[GGA-PBE] Ba₂TiSnO₆ (No. 25), (001) biaxial strain, ε = -1.5%: distance from Ti to its farthest first-shell neighbor = 2.028 Å, ε_zz (z normal to the (001) plane) = 1.437 %
[GGA-PBE] TiVSi₂ (No. 65), P = 8 GPa: distance from Ti to its farthest first-shell neighbor = 2.825 Å, ΔV/V_0 = -4.904 %
[GGA-PBEsol] LiTiV₂O₆ (No. 8), (100) biaxial strain, ε = -0.8%: distance from Ti to its farthest first-shell neighbor = 2.066 Å, ε_zz (z normal to the (100) plane) = 0.696 %
[GGA-PBEsol] ZrTiNbN₃ (No. 44): distance from Ti to its farthest first-shell neighbor = 2.197 Å